PBEsol gives orthorhombic La(CN₂)F (No. 63) a constant-volume pressure rise per kelvin at 300 K from DFT-PBEsol of 4.14 MPa/K and a magnitude of (∂P/∂T)_V at 300 K from PBEsol of 4.14 MPa/K.
DD-r²SCANH with spin-orbit coupling predicts that rhombohedral Na₃MoO₃F₃ (No. 146) has a bandgap difference (lowest direct − fundamental, DD-r2SCANH) of 0.14 eV.
GW (G0W0@r²SCAN) predicts that trigonal La₄O₄SeS (No. 164) (start: r²SCAN) has a calculated energy band gap of 4.03 eV.
r²SCAN+rVV10 predicts that monoclinic CaPbTi₂O₆ (No. 7) has a volume per atom of 11.7 Å³/atom.